Simulation summary

crystal, symmetry, case, functional, remark, result
trigonal strontium gallium antimonide (SrGaSb), P3m1, -, TASK, doubtful, electron band mass 0.21 mₑ
orthorhombic TaNbCN, Imm2, at the lattice parameters of TaMoCN, DFT (PBEsol), -, electron-phonon coupling strength λ 0.728; electron mean free path (EMFP) at room temperature 3.531 nm
tetragonal Ta-Ru-Al compound TaRuAl, I4mm, -, MS2, -, formation enthalpy -0.5 eV/atom
hexagonal Y-Ir-Al compound YIr2Al3, P6/mmm, -, DFT (r2SCAN), doubtful, intraband plasma frequency ωp (E ∥ ab) 3.877 eV